Relaxed structures from a DFT study of these cases:
- the reaction [C3H3N2]* + Ru(tmm)(CO)3 → [C3H3N2]Ru(tmm)(CO)2* + CO (Ru(tmm)(CO)3 = tricarbonyl(trimethylenemethane)ruthenium) at a full inhibitor layer of imidazole (bound by imidazole → C3H3N2* + ½ H2; 3.9 per nm²) on bare TiN(100)
- the reaction Ru(tmm)(CO)3 → Ru(tmm)(CO)2* + CO* (Ru(tmm)(CO)3 = tricarbonyl(trimethylenemethane)ruthenium) at a full inhibitor layer of imidazole (bound by imidazole → C3H3N2* + ½ H2; 3.9 per nm²) on bare TiN(100)
- tricarbonyl(trimethylenemethane)ruthenium adsorbed on a full inhibitor layer of imidazole (bound by imidazole → C3H3N2* + ½ H2; 3.9 per nm²), less one molecule per cell, on bare TiN(100)
- the reaction Ru(tmm)(CO)3 → Ru(tmm)(CO)2* + CO* (Ru(tmm)(CO)3 = tricarbonyl(trimethylenemethane)ruthenium) at a full inhibitor layer of imidazole (bound by imidazole → C3H3N2* + ½ H2; 3.9 per nm²), less one molecule per cell, on bare TiN(100)
- the reaction [C3H3N2]* + Ru(tmm)(CO)3 → [C3H3N2]Ru(tmm)(CO)2* + CO (Ru(tmm)(CO)3 = tricarbonyl(trimethylenemethane)ruthenium) at a full inhibitor layer of imidazole (bound by imidazole → C3H3N2* + ½ H2; 3.9 per nm²), less one molecule per cell, on bare TiN(100)

They can include metastable forms and reference structures, such as a clean host or a free molecule. Learned potentials proposed many of the starting structures, and made any amorphous part.

A slab (C18H18N92Ti80), relaxed in r2SCAN+rVV10 with the first 80 atoms held:
208
Lattice="13.3585 0 0 0 13.3585 0 0 0 25" pbc="T T F"
N 0 0 6
N 6.679 0 6
Ti 4.676 0.668 6
Ti 11.355 0.668 6
N 2.672 1.336 6
N 9.351 1.336 6
Ti 0.668 2.004 6
Ti 7.347 2.004 6
N 5.343 2.672 6
N 12.023 2.672 6
Ti 3.34 3.34 6
Ti 10.019 3.34 6
N 1.336 4.008 6
N 8.015 4.008 6
Ti 6.011 4.676 6
Ti 12.691 4.676 6
N 4.008 5.343 6
N 10.687 5.343 6
Ti 2.004 6.011 6
Ti 8.683 6.011 6
N 0 6.679 6
N 6.679 6.679 6
Ti 4.676 7.347 6
Ti 11.355 7.347 6
N 2.672 8.015 6
N 9.351 8.015 6
Ti 0.668 8.683 6
Ti 7.347 8.683 6
N 5.343 9.351 6
N 12.023 9.351 6
Ti 3.34 10.019 6
Ti 10.019 10.019 6
N 1.336 10.687 6
N 8.015 10.687 6
Ti 6.011 11.355 6
Ti 12.691 11.355 6
N 4.008 12.023 6
N 10.687 12.023 6
Ti 2.004 12.691 6
Ti 8.683 12.691 6
Ti 0 0 8.112
Ti 6.679 0 8.112
N 4.676 0.668 8.112
N 11.355 0.668 8.112
Ti 2.672 1.336 8.112
Ti 9.351 1.336 8.112
N 0.668 2.004 8.112
N 7.347 2.004 8.112
Ti 5.343 2.672 8.112
Ti 12.023 2.672 8.112
N 3.34 3.34 8.112
N 10.019 3.34 8.112
Ti 1.336 4.008 8.112
Ti 8.015 4.008 8.112
N 6.011 4.676 8.112
N 12.691 4.676 8.112
Ti 4.008 5.343 8.112
Ti 10.687 5.343 8.112
N 2.004 6.011 8.112
N 8.683 6.011 8.112
Ti 0 6.679 8.112
Ti 6.679 6.679 8.112
N 4.676 7.347 8.112
N 11.355 7.347 8.112
Ti 2.672 8.015 8.112
Ti 9.351 8.015 8.112
N 0.668 8.683 8.112
N 7.347 8.683 8.112
Ti 5.343 9.351 8.112
Ti 12.023 9.351 8.112
N 3.34 10.019 8.112
N 10.019 10.019 8.112
Ti 1.336 10.687 8.112
Ti 8.015 10.687 8.112
N 6.011 11.355 8.112
N 12.691 11.355 8.112
Ti 4.008 12.023 8.112
Ti 10.687 12.023 8.112
N 2.004 12.691 8.112
N 8.683 12.691 8.112
N 6.678 0 10.243
Ti 11.343 0.647 10.231
Ti 4.667 0.662 10.223
N 2.67 1.338 10.244
Ti 0.666 2.005 10.227
Ti 7.332 2.008 10.195
N 12.023 2.666 10.243
Ti 3.364 3.345 10.236
Ti 10.035 3.367 10.229
N 1.339 4.009 10.246
N 8.017 4.005 10.24
Ti 6.009 4.69 10.231
Ti 12.675 4.683 10.223
Ti 2.017 6.014 10.24
Ti 8.687 6.003 10.219
N 0.004 6.68 10.224
Ti 4.674 7.341 10.217
Ti 11.35 7.337 10.235
Ti 0.669 8.693 10.181
Ti 7.35 8.671 10.242
Ti 3.341 10.022 10.239
Ti 10.031 10.031 10.231
N 1.331 10.692 10.247
Ti 5.995 11.361 10.241
Ti 2.026 12.674 10.229
Ti 8.692 12.674 10.223
N 0.002 13.354 10.248
N 9.351 1.341 10.25
N 5.343 2.675 10.261
N 4.011 5.346 10.261
N 10.687 5.348 10.256
N 6.682 6.68 10.262
N 2.674 8.016 10.268
N 9.353 8.016 10.258
N 5.345 9.348 10.256
N 12.021 9.349 10.268
N 8.011 10.68 10.254
Ti 12.666 11.353 10.252
N 4.009 12.019 10.253
N 10.682 12.02 10.277
Ti 2.675 1.334 12.241
N 7.37 1.987 12.212
Ti 12.021 2.681 12.242
Ti 1.352 4.009 12.239
Ti 0.003 6.673 12.226
N 0.689 8.697 12.155
Ti 13.342 13.353 12.24
Ti 6.668 0.039 12.263
N 4.663 0.679 12.303
Ti 9.354 1.346 12.255
Ti 8.026 3.988 12.256
N 6.025 4.661 12.292
Ti 4.017 5.373 12.322
N 8.66 6.005 12.311
N 11.374 7.349 12.321
N 4.641 7.369 12.27
Ti 9.357 8 12.275
Ti 5.331 9.332 12.266
N 3.346 10.011 12.333
N 10.038 9.976 12.304
Ti 1.351 10.675 12.291
Ti 8.008 10.677 12.312
N 8.665 12.728 12.272
N 11.349 0.673 12.389
N 0.668 2.003 12.382
Ti 5.337 2.695 12.39
N 3.346 3.34 12.395
N 10.027 3.339 12.362
N 12.704 4.672 12.361
N 2.002 6.001 12.376
Ti 6.708 6.663 12.427
Ti 2.63 7.989 12.359
N 7.358 8.676 12.37
Ti 12.04 9.359 12.366
N 6.019 11.357 12.373
N 12.67 11.371 12.374
Ti 4.008 12.012 12.448
Ti 10.644 12.034 12.448
N 1.988 12.693 12.352
Ti 10.709 5.354 12.458
H 7.797 11.826 14.319
N 5.957 2.55 14.483
N 10.555 5.647 14.486
N 6.19 6.575 14.457
N 9.949 11.716 14.502
N 3.946 12.046 14.499
H 7.398 4.145 14.635
H 13.184 6.983 14.552
C 0.314 7.963 14.572
N 12.956 9.099 14.558
C 8.654 11.224 14.602
C 7.201 3.072 14.689
H 5.054 4.741 14.703
H 10.659 7.797 14.674
N 1.647 8.111 14.687
C 6.103 1.228 14.844
C 5.057 5.822 14.771
C 0.563 10.073 14.758
H 5.257 0.562 14.9
C 1.804 9.463 14.856
H 0.309 11.106 14.941
H 2.218 13.274 14.862
C 5.911 7.803 14.976
H 6.646 8.602 14.972
N 8.116 2.197 15.108
C 10.263 6.866 15.059
H 2.773 9.887 15.079
H 5.644 10.854 15.103
C 7.423 1.027 15.221
H 10.033 3.672 15.172
C 3.054 12.733 15.286
C 10.005 4.734 15.355
C 10.631 10.949 15.384
C 4.814 11.473 15.407
C 4.191 6.652 15.461
N 8.516 10.231 15.488
H 11.687 11.071 15.542
H 7.883 0.141 15.63
N 4.72 7.901 15.566
H 3.23 6.413 15.887
C 9.759 10.038 15.978
N 9.599 6.777 16.195
C 9.428 5.436 16.39
N 3.294 12.643 16.578
H 9.967 9.262 16.699
C 4.402 11.842 16.665
H 8.915 5.047 17.256
H 4.833 11.569 17.616

A slab (C25H24N92O3RuTi80), relaxed in r2SCAN+rVV10 with the first 80 atoms held:
225
Lattice="13.3585 0 0 0 13.3585 0 0 0 27.5" pbc="T T F"
N 0 0 6
N 6.679 0 6
Ti 4.676 0.668 6
Ti 11.355 0.668 6
N 2.672 1.336 6
N 9.351 1.336 6
Ti 0.668 2.004 6
Ti 7.347 2.004 6
N 5.343 2.672 6
N 12.023 2.672 6
Ti 3.34 3.34 6
Ti 10.019 3.34 6
N 1.336 4.008 6
N 8.015 4.008 6
Ti 6.011 4.676 6
Ti 12.691 4.676 6
N 4.008 5.343 6
N 10.687 5.343 6
Ti 2.004 6.011 6
Ti 8.683 6.011 6
N 0 6.679 6
N 6.679 6.679 6
Ti 4.676 7.347 6
Ti 11.355 7.347 6
N 2.672 8.015 6
N 9.351 8.015 6
Ti 0.668 8.683 6
Ti 7.347 8.683 6
N 5.343 9.351 6
N 12.023 9.351 6
Ti 3.34 10.019 6
Ti 10.019 10.019 6
N 1.336 10.687 6
N 8.015 10.687 6
Ti 6.011 11.355 6
Ti 12.691 11.355 6
N 4.008 12.023 6
N 10.687 12.023 6
Ti 2.004 12.691 6
Ti 8.683 12.691 6
Ti 0 0 8.112
Ti 6.679 0 8.112
N 4.676 0.668 8.112
N 11.355 0.668 8.112
Ti 2.672 1.336 8.112
Ti 9.351 1.336 8.112
N 0.668 2.004 8.112
N 7.347 2.004 8.112
Ti 5.343 2.672 8.112
Ti 12.023 2.672 8.112
N 3.34 3.34 8.112
N 10.019 3.34 8.112
Ti 1.336 4.008 8.112
Ti 8.015 4.008 8.112
N 6.011 4.676 8.112
N 12.691 4.676 8.112
Ti 4.008 5.343 8.112
Ti 10.687 5.343 8.112
N 2.004 6.011 8.112
N 8.683 6.011 8.112
Ti 0 6.679 8.112
Ti 6.679 6.679 8.112
N 4.676 7.347 8.112
N 11.355 7.347 8.112
Ti 2.672 8.015 8.112
Ti 9.351 8.015 8.112
N 0.668 8.683 8.112
N 7.347 8.683 8.112
Ti 5.343 9.351 8.112
Ti 12.023 9.351 8.112
N 3.34 10.019 8.112
N 10.019 10.019 8.112
Ti 1.336 10.687 8.112
Ti 8.015 10.687 8.112
N 6.011 11.355 8.112
N 12.691 11.355 8.112
Ti 4.008 12.023 8.112
Ti 10.687 12.023 8.112
N 2.004 12.691 8.112
N 8.683 12.691 8.112
N 6.68 0.004 10.241
Ti 4.666 0.664 10.228
Ti 11.368 0.655 10.231
N 9.354 1.346 10.243
Ti 7.325 2.012 10.195
Ti 10.039 3.379 10.238
N 8.018 4.006 10.242
Ti 6.018 4.684 10.222
N 4.007 5.34 10.237
Ti 1.994 6.011 10.223
Ti 8.668 6.009 10.23
N 13.355 6.681 10.246
Ti 4.682 7.346 10.223
Ti 11.344 7.309 10.232
N 2.677 8.016 10.249
N 9.351 8.014 10.245
Ti 0.678 8.681 10.206
Ti 7.345 8.668 10.224
N 5.348 9.352 10.244
Ti 3.344 10.018 10.223
Ti 10.02 10.033 10.195
N 8.01 10.686 10.249
Ti 5.998 11.368 10.229
Ti 2.021 12.686 10.244
Ti 8.696 12.683 10.218
N 0.011 13.357 10.235
N 2.663 1.335 10.266
Ti 0.659 2.006 10.264
N 5.338 2.673 10.258
N 12.025 2.669 10.272
Ti 3.332 3.331 10.254
N 1.332 4.005 10.251
Ti 12.697 4.671 10.267
N 10.685 5.345 10.262
N 6.677 6.68 10.252
N 12.021 9.349 10.251
N 1.333 10.687 10.256
Ti 12.68 11.383 10.251
N 4.009 12.019 10.255
N 10.687 12.025 10.262
Ti 9.345 1.331 12.229
N 7.377 1.992 12.23
Ti 4.032 5.349 12.233
Ti 9.343 8.015 12.249
Ti 5.352 9.346 12.247
N 10.007 9.989 12.232
Ti 6.67 0.036 12.265
N 4.668 0.662 12.322
N 11.333 0.652 12.335
Ti 2.694 1.313 12.291
Ti 11.981 2.683 12.318
Ti 8.009 3.996 12.257
N 6.008 4.675 12.322
N 2.012 6.039 12.273
N 8.659 6.02 12.335
Ti 13.35 6.709 12.266
N 4.671 7.35 12.331
N 11.353 7.364 12.35
N 0.648 8.712 12.269
N 7.353 8.7 12.319
Ti 12.002 9.374 12.256
N 3.35 10.003 12.297
Ti 1.345 10.661 12.269
Ti 8.031 10.693 12.284
N 6.038 11.356 12.33
N 8.678 12.728 12.293
Ti 0 13.345 12.311
N 0.663 1.993 12.408
Ti 5.329 2.69 12.403
N 3.376 3.321 12.353
N 10.006 3.34 12.368
Ti 1.378 4.042 12.376
N 12.688 4.684 12.373
Ti 2.677 7.983 12.404
N 12.684 11.334 12.367
Ti 10.682 12.033 12.421
N 2.024 12.672 12.361
Ti 10.688 5.36 12.495
Ti 6.68 6.688 12.491
Ti 4.031 12.001 12.455
C 2.204 4.485 14.331
N 5.847 2.468 14.465
H 11.099 2.881 14.519
N 10.635 5.472 14.53
N 6.592 6.809 14.498
N 2.265 7.884 14.463
N 10.274 11.511 14.472
N 4.229 11.783 14.491
H 8.18 12.003 14.513
Ru 0.466 1.733 14.628
H 0.635 6.476 14.595
H 7.117 4.18 14.725
C 8.935 11.244 14.653
C 0.105 13.178 14.685
H 5.288 0.42 14.828
C 6.074 1.158 14.836
C 7.011 3.097 14.789
C 0.994 7.488 14.782
H 6.126 10.766 14.828
H 4.492 7.09 14.943
H 11.805 7.254 14.892
C 11.657 2.093 15.02
H 8.681 6.741 14.992
C 2.359 9.135 15.027
H 3.289 9.676 15.017
H 11.951 10.291 15.05
C 10.877 10.393 14.991
H 12.888 4.438 15.072
H 2.355 12.58 15.11
H 11.103 1.173 15.172
C 2.281 1.725 15.233
H 9.403 3.809 15.174
O 2.903 4.806 15.173
N 8.668 10.075 15.229
C 5.209 11.152 15.245
C 7.358 1.075 15.347
N 7.95 2.301 15.301
C 11.239 6.437 15.307
C 7.675 6.914 15.343
C 5.504 7.084 15.312
O 13.225 12.256 15.348
C 9.978 4.676 15.448
C 3.27 12.104 15.41
N 0.293 8.376 15.466
C 9.895 9.524 15.45
C 1.151 9.425 15.633
C 13.33 3.682 15.711
H 7.847 0.231 15.81
O 3.225 1.824 15.877
C 12.548 2.545 16.05
H 10.014 8.585 15.971
H 0.892 10.287 16.225
H 0.724 4.012 16.415
N 11.025 6.296 16.596
N 7.359 7.21 16.58
C 5.991 7.32 16.572
C 4.785 11.155 16.552
N 3.559 11.76 16.648
C 10.227 5.186 16.696
C 13.246 1.54 16.767
H 12.762 0.6 16.99
H 0.683 1.836 17.44
H 5.292 10.752 17.414
H 5.437 7.559 17.467
H 9.856 4.837 17.647

A slab (C25H24N92O3RuTi80), relaxed in r2SCAN+rVV10 with the first 80 atoms held:
225
Lattice="13.3585 0 0 0 13.3585 0 0 0 27.5" pbc="T T F"
N 0 0 6
N 6.679 0 6
Ti 4.676 0.668 6
Ti 11.355 0.668 6
N 2.672 1.336 6
N 9.351 1.336 6
Ti 0.668 2.004 6
Ti 7.347 2.004 6
N 5.343 2.672 6
N 12.023 2.672 6
Ti 3.34 3.34 6
Ti 10.019 3.34 6
N 1.336 4.008 6
N 8.015 4.008 6
Ti 6.011 4.676 6
Ti 12.691 4.676 6
N 4.008 5.343 6
N 10.687 5.343 6
Ti 2.004 6.011 6
Ti 8.683 6.011 6
N 0 6.679 6
N 6.679 6.679 6
Ti 4.676 7.347 6
Ti 11.355 7.347 6
N 2.672 8.015 6
N 9.351 8.015 6
Ti 0.668 8.683 6
Ti 7.347 8.683 6
N 5.343 9.351 6
N 12.023 9.351 6
Ti 3.34 10.019 6
Ti 10.019 10.019 6
N 1.336 10.687 6
N 8.015 10.687 6
Ti 6.011 11.355 6
Ti 12.691 11.355 6
N 4.008 12.023 6
N 10.687 12.023 6
Ti 2.004 12.691 6
Ti 8.683 12.691 6
Ti 0 0 8.112
Ti 6.679 0 8.112
N 4.676 0.668 8.112
N 11.355 0.668 8.112
Ti 2.672 1.336 8.112
Ti 9.351 1.336 8.112
N 0.668 2.004 8.112
N 7.347 2.004 8.112
Ti 5.343 2.672 8.112
Ti 12.023 2.672 8.112
N 3.34 3.34 8.112
N 10.019 3.34 8.112
Ti 1.336 4.008 8.112
Ti 8.015 4.008 8.112
N 6.011 4.676 8.112
N 12.691 4.676 8.112
Ti 4.008 5.343 8.112
Ti 10.687 5.343 8.112
N 2.004 6.011 8.112
N 8.683 6.011 8.112
Ti 0 6.679 8.112
Ti 6.679 6.679 8.112
N 4.676 7.347 8.112
N 11.355 7.347 8.112
Ti 2.672 8.015 8.112
Ti 9.351 8.015 8.112
N 0.668 8.683 8.112
N 7.347 8.683 8.112
Ti 5.343 9.351 8.112
Ti 12.023 9.351 8.112
N 3.34 10.019 8.112
N 10.019 10.019 8.112
Ti 1.336 10.687 8.112
Ti 8.015 10.687 8.112
N 6.011 11.355 8.112
N 12.691 11.355 8.112
Ti 4.008 12.023 8.112
Ti 10.687 12.023 8.112
N 2.004 12.691 8.112
N 8.683 12.691 8.112
N 6.681 0.005 10.241
Ti 4.664 0.665 10.228
Ti 11.363 0.658 10.236
N 9.353 1.345 10.246
Ti 0.663 1.993 10.225
Ti 7.326 2.014 10.194
Ti 10.038 3.373 10.234
N 8.012 4.009 10.24
Ti 5.994 4.694 10.246
Ti 12.673 4.678 10.242
N 4.006 5.341 10.223
Ti 2.023 6.013 10.241
Ti 8.67 6.007 10.231
N 0.001 6.681 10.242
Ti 4.675 7.324 10.237
Ti 11.341 7.32 10.232
N 9.348 8.015 10.246
Ti 0.678 8.682 10.204
Ti 7.342 8.671 10.222
N 5.346 9.349 10.248
N 12.022 9.349 10.25
Ti 3.345 10.012 10.229
Ti 10.021 10.034 10.195
N 8.011 10.687 10.247
Ti 5.998 11.371 10.228
Ti 2.027 12.678 10.247
Ti 8.698 12.684 10.218
N 0.012 13.354 10.249
N 2.668 1.338 10.255
N 5.341 2.676 10.266
N 12.025 2.667 10.251
Ti 3.36 3.346 10.258
N 1.335 4.005 10.263
N 10.679 5.348 10.258
N 6.677 6.68 10.258
N 2.677 8.013 10.255
N 1.335 10.684 10.261
Ti 12.682 11.374 10.251
N 4.011 12.018 10.255
N 10.689 12.025 10.263
Ti 9.346 1.336 12.241
N 7.378 1.992 12.215
N 10.009 9.988 12.229
Ti 6.675 0.033 12.267
N 4.672 0.666 12.321
Ti 2.706 1.329 12.292
N 0.67 1.996 12.348
Ti 11.974 2.678 12.289
Ti 1.342 4.041 12.273
Ti 8.013 4 12.255
N 6.027 4.673 12.337
N 12.687 4.685 12.33
Ti 4.014 5.326 12.334
N 1.985 6.001 12.345
N 8.664 6.02 12.337
Ti 13.353 6.711 12.254
N 4.673 7.36 12.328
Ti 9.342 8.014 12.251
N 0.647 8.704 12.263
N 7.359 8.706 12.306
Ti 5.352 9.352 12.254
Ti 12.002 9.376 12.262
N 3.356 10.005 12.299
Ti 1.352 10.653 12.286
Ti 8.032 10.691 12.28
N 6.039 11.357 12.336
N 8.679 12.725 12.296
Ti 13.356 13.32 12.291
N 11.341 0.66 12.361
Ti 5.344 2.682 12.401
N 3.34 3.324 12.374
N 10.009 3.34 12.365
N 11.351 7.364 12.352
Ti 2.672 7.97 12.399
N 12.69 11.344 12.385
Ti 10.677 12.044 12.417
N 2.022 12.67 12.359
Ti 10.683 5.367 12.474
Ti 6.671 6.696 12.476
Ti 4.03 12.008 12.458
H 11.516 3.294 14.391
Ru 0.681 1.82 14.49
N 5.945 2.445 14.464
H 0.108 4.669 14.537
N 10.669 5.437 14.533
N 6.59 6.953 14.49
N 2.269 7.984 14.475
N 10.258 11.521 14.463
N 4.204 11.836 14.496
H 8.137 11.889 14.505
C 4.011 5.194 14.553
C 8.939 11.176 14.646
H 7.256 4.124 14.704
H 0.71 6.518 14.656
H 5.356 0.402 14.819
C 6.157 1.124 14.808
C 7.13 3.042 14.754
C 1.013 7.55 14.798
H 4.691 7.927 14.796
C 0.121 0.029 14.867
H 11.816 7.226 14.912
H 3.195 9.849 14.936
H 6.065 10.776 14.873
C 2.533 1.754 15
C 12.009 2.529 14.987
C 2.289 9.273 14.953
C 10.928 10.438 14.969
H 12.004 10.404 15.016
H 8.532 6.267 15.099
H 2.325 12.655 15.068
N 8.072 2.221 15.222
H 9.507 3.719 15.159
C 0.588 3.959 15.2
C 5.663 7.686 15.201
N 8.742 9.99 15.215
C 7.456 1.007 15.273
C 11.275 6.388 15.319
C 5.152 11.188 15.275
H 11.337 1.769 15.371
C 10.052 4.602 15.446
C 7.632 6.788 15.374
N 0.252 8.447 15.403
C 10 9.509 15.423
C 3.228 12.174 15.394
C 1.054 9.548 15.511
O 13.095 12.515 15.516
H 7.946 0.15 15.709
O 3.441 1.912 15.684
O 3.957 4.995 15.662
C 13.056 3.031 15.838
H 1.447 4.309 15.759
H 10.177 8.567 15.92
H 0.748 10.432 16.046
N 6.034 7.956 16.434
N 11.093 6.213 16.612
C 7.274 7.392 16.556
C 4.696 11.193 16.57
N 3.48 11.823 16.637
C 0.305 2.079 16.69
C 10.323 5.083 16.701
H 13.067 1.279 17.108
H 1.2 2.347 17.237
H 5.163 10.753 17.437
H 7.844 7.457 17.47
H 9.996 4.69 17.652

A slab (C18H18N92Ti80), relaxed in r2SCAN+rVV10 with the first 80 atoms held:
208
Lattice="13.3585 0 0 0 13.3585 0 0 0 25" pbc="T T F"
N 0 0 6
N 6.679 0 6
Ti 4.676 0.668 6
Ti 11.355 0.668 6
N 2.672 1.336 6
N 9.351 1.336 6
Ti 0.668 2.004 6
Ti 7.347 2.004 6
N 5.343 2.672 6
N 12.023 2.672 6
Ti 3.34 3.34 6
Ti 10.019 3.34 6
N 1.336 4.008 6
N 8.015 4.008 6
Ti 6.011 4.676 6
Ti 12.691 4.676 6
N 4.008 5.343 6
N 10.687 5.343 6
Ti 2.004 6.011 6
Ti 8.683 6.011 6
N 0 6.679 6
N 6.679 6.679 6
Ti 4.676 7.347 6
Ti 11.355 7.347 6
N 2.672 8.015 6
N 9.351 8.015 6
Ti 0.668 8.683 6
Ti 7.347 8.683 6
N 5.343 9.351 6
N 12.023 9.351 6
Ti 3.34 10.019 6
Ti 10.019 10.019 6
N 1.336 10.687 6
N 8.015 10.687 6
Ti 6.011 11.355 6
Ti 12.691 11.355 6
N 4.008 12.023 6
N 10.687 12.023 6
Ti 2.004 12.691 6
Ti 8.683 12.691 6
Ti 0 0 8.112
Ti 6.679 0 8.112
N 4.676 0.668 8.112
N 11.355 0.668 8.112
Ti 2.672 1.336 8.112
Ti 9.351 1.336 8.112
N 0.668 2.004 8.112
N 7.347 2.004 8.112
Ti 5.343 2.672 8.112
Ti 12.023 2.672 8.112
N 3.34 3.34 8.112
N 10.019 3.34 8.112
Ti 1.336 4.008 8.112
Ti 8.015 4.008 8.112
N 6.011 4.676 8.112
N 12.691 4.676 8.112
Ti 4.008 5.343 8.112
Ti 10.687 5.343 8.112
N 2.004 6.011 8.112
N 8.683 6.011 8.112
Ti 0 6.679 8.112
Ti 6.679 6.679 8.112
N 4.676 7.347 8.112
N 11.355 7.347 8.112
Ti 2.672 8.015 8.112
Ti 9.351 8.015 8.112
N 0.668 8.683 8.112
N 7.347 8.683 8.112
Ti 5.343 9.351 8.112
Ti 12.023 9.351 8.112
N 3.34 10.019 8.112
N 10.019 10.019 8.112
Ti 1.336 10.687 8.112
Ti 8.015 10.687 8.112
N 6.011 11.355 8.112
N 12.691 11.355 8.112
Ti 4.008 12.023 8.112
Ti 10.687 12.023 8.112
N 2.004 12.691 8.112
N 8.683 12.691 8.112
N 6.681 0.001 10.246
Ti 4.674 0.665 10.222
Ti 11.349 0.651 10.223
N 2.669 1.333 10.243
N 9.351 1.346 10.249
Ti 0.662 2 10.225
Ti 7.325 2.011 10.2
N 12.021 2.669 10.243
Ti 3.364 3.33 10.224
Ti 10.031 3.375 10.232
N 1.338 4.009 10.243
N 8.017 4.005 10.243
Ti 6.02 4.688 10.227
Ti 12.675 4.687 10.221
N 4.007 5.343 10.243
Ti 2.004 6.03 10.226
Ti 8.673 6.007 10.233
N -0.001 6.684 10.244
Ti 4.685 7.345 10.226
Ti 11.348 7.318 10.242
Ti 0.679 8.684 10.207
Ti 7.345 8.667 10.225
Ti 3.34 10.01 10.232
Ti 10.02 10.037 10.204
Ti 5.993 11.368 10.241
Ti 12.675 11.362 10.247
Ti 2.031 12.673 10.233
Ti 8.695 12.684 10.223
N 0.008 13.354 10.248
N 5.343 2.676 10.263
N 10.681 5.347 10.256
N 6.68 6.679 10.256
N 2.678 8.015 10.26
N 9.352 8.015 10.25
N 12.02 9.346 10.256
N 5.347 9.352 10.25
N 1.332 10.686 10.26
N 8.008 10.686 10.253
N 4.01 12.018 10.252
N 10.687 12.024 10.263
Ti 2.674 1.338 12.239
Ti 9.354 1.342 12.247
N 7.371 1.99 12.224
Ti 12.023 2.676 12.243
Ti 1.341 4.001 12.228
Ti 4.01 5.335 12.244
N 10.012 9.985 12.245
Ti 13.354 13.35 12.246
Ti 6.674 0.034 12.273
N 4.662 0.677 12.302
N 10.02 3.335 12.349
Ti 8.013 3.995 12.261
N 6.006 4.674 12.325
N 12.716 4.668 12.328
N 2.006 5.993 12.345
N 8.671 6.009 12.339
Ti 0.002 6.697 12.262
N 4.668 7.342 12.34
Ti 9.343 8.004 12.256
N 0.646 8.703 12.251
N 7.358 8.698 12.318
Ti 5.352 9.352 12.256
Ti 12.001 9.366 12.269
N 3.355 10.009 12.305
Ti 1.343 10.658 12.291
Ti 8.03 10.691 12.29
N 8.675 12.727 12.298
N 11.354 0.671 12.378
N 0.668 2.002 12.38
Ti 5.332 2.693 12.413
N 3.34 3.337 12.382
N 11.355 7.353 12.365
Ti 2.672 7.974 12.409
N 6.029 11.358 12.364
N 12.689 11.356 12.382
Ti 4.012 12.022 12.444
Ti 10.673 12.049 12.418
N 1.998 12.692 12.364
Ti 10.7 5.341 12.483
Ti 6.669 6.683 12.492
N 5.896 2.524 14.481
N 10.794 5.284 14.5
N 6.636 6.832 14.504
N 2.202 8.043 14.486
N 10.22 11.582 14.46
H 8.081 11.842 14.504
N 4.048 11.983 14.491
C 7.124 3.067 14.736
H 7.296 4.143 14.689
H 0.661 6.55 14.693
C 8.92 11.174 14.659
C 6.053 1.201 14.84
C 0.941 7.6 14.783
H 5.219 0.519 14.865
H 11.55 7.251 14.948
H 4.722 7.758 14.88
C 2.179 9.356 14.901
H 3.072 9.956 14.905
H 10.035 3.328 15.028
C 10.946 10.567 15.016
H 12.022 10.593 15.039
H 5.814 10.821 14.977
H 2.242 13.039 14.974
H 8.612 6.169 15.059
N 8.034 2.205 15.185
C 7.359 1.022 15.266
C 11.192 6.308 15.328
C 5.713 7.54 15.251
N 0.137 8.513 15.308
N 8.791 10.01 15.29
C 4.934 11.333 15.335
C 3.094 12.482 15.341
C 10.44 4.266 15.366
C 7.715 6.689 15.355
C 0.917 9.633 15.392
C 10.071 9.61 15.519
H 7.816 0.146 15.701
H 0.586 10.538 15.881
H 10.299 8.702 16.057
C 7.385 7.293 16.544
N 6.128 7.829 16.465
C 10.626 4.735 16.643
N 11.101 6.021 16.608
C 4.464 11.477 16.618
N 3.305 12.209 16.612
H 7.984 7.373 17.437
H 4.886 11.081 17.528
H 10.44 4.224 17.575
